Simulation summary

CuMnGaO4 (Imma, no. 74); r2SCAN+rVV10; volume 10.1 Å³/atom
ZrCoNi2P (Pmma); r2SCAN+rVV10; volume 13.0 Å³/atom
La2YCuO5 (P21/m, no. 11); r2SCAN; energy of formation -3.17 eV/atom
LaCu3O6 (P21/c, no. 14); r2SCAN; energy of formation -1.44 eV/atom
ScV2Ge (P4mm); r2SCAN; energy of formation -0.26 eV/atom
Ga2Se (P-3m1, no. 164); r2SCAN+rVV10; energy of formation -0.23 eV/atom
Sr6TiRu3TaO18 (R3, no. 146); r2SCAN; volume 12.7 Å³/atom
V3O4 (I41md), element: V; PBEsol+U+V; mean U by linear response 6.21 eV; mean V to the ligands by linear response 1.17 eV; d share of the valence-band top by PBEsol+U+V 85 %
B3AsP2(132) surface (Imm2, no. 44); r2SCAN+rVV10; surface energy 2.12 J/m2
Fe3SeS2 (P-62m, no. 189); r2SCAN; bulk modulus 82 GPa
monoclinic Cu2SiS3; r2SCAN; energy of formation -0.55 eV/atom
Cu2B2O5 (C2/m, no. 12); r2SCAN+U; density 3.64 g/cm³
CoSn2O2F3 (Pc, no. 7); r2SCAN+U+rVV10; energy of formation -2.00 eV/atom
Li9Ca2AlNF13 (I4mm, no. 107); HSE06; computed least direct gap 4.38 eV
InTiN2 (P4/nmm, no. 129); r2SCAN; density 5.00 g/cm³; energy above competing phases 110 meV/atom; cohesive energy 5.09 eV/atom; states at Fermi level 0.33 per eV per atom
CrTa11N12(11-24) surface (P-62m, no. 189); r2SCAN; surface energy 2.76 J/m2
Be19SiO2N10 (P63/mmc); SCAN; net moment 0.00 μB/atom
YMn2Si2C (P4/mmm, no. 123); r2SCAN; bulk modulus 124 GPa
LaBiRuO5 (P-1), no spin; r2SCAN+rVV10; volume 13.3 Å³/atom
Al2GeSiTe6 (P1); r2SCAN+rVV10; energy of formation -0.26 eV/atom
Li8Mn3Si4O15 (Cm, no. 8); r2SCAN+U; gain of a non-collinear order over the lowest collinear one 20.8 meV per magnetic atom; gain of a non-collinear order with the crystal held 20.4 meV per magnetic atom; gain of a non-coplanar order over the lowest flat or collinear one 0.0 meV per magnetic atom; gain of the lowest order found, collinear or not, over the try's own 20.8 meV per magnetic atom; angle between the nearest spins that lie on no one line 122 °; net moment per magnetic atom with spins free to turn 0.00 μB
Sn(PO4)Cl(110) surface (C2/c, no. 15); r2SCAN; surface energy 0.59 J/m2
Cs4Sb2I3Cl9 (P4mm), (201) surface; r2SCAN (remark: may be polar); surface energy 0.10 J/m2
Sr2YCoO5 (P-1); r2SCAN+U; computed least direct gap 2.42 eV
PtSnO (P21/c, no. 14); r2SCAN+rVV10; volume 15.9 Å³/atom
NiTiSiO5 (P-1, no. 2); r2SCAN+U; volume 10.5 Å³/atom
Cu2RuWO6 (P2/c, no. 13); r2SCAN; computed band gap 0.00 eV
LuMn4Si3 (Cmcm, no. 63); r2SCAN; density 7.14 g/cm³; energy above competing phases 93 meV/atom; cohesive energy 4.33 eV/atom; states at Fermi level 0.47 per eV per atom
Cu3MoO6 (P-1, no. 2); r2SCAN; energy of formation -1.20 eV/atom
Si2O3F2(11-22) surface (P6mm, no. 183); r2SCAN; surface energy 0.87 J/m2
Mn3Fe2SiC (Fd-3m), (111) surface; r2SCAN; surface energy 1.90 J/m2
NiV2O5 (Amm2, no. 38); r2SCAN+U; largest atomic moment 1.60 μB; magnetisation 0.00 T; size of the spin polarisation at Fermi level 0.00 %; lead of parallel spins over the best other order -51 meV per magnetic atom